Computed values

LuCo₄B₄ in P4₂/nmc, no. 137 was studied in r2SCAN, where its nearest neighbours (B–B) equals 1.75 Å, its nearest neighbours (Co–B) equals 2.03 Å and its nearest neighbours (Lu–Co) equals 2.79 Å.

Within r2SCAN, K5AtO6 in C2/m is found to have a formation energy of -1.28 eV/atom.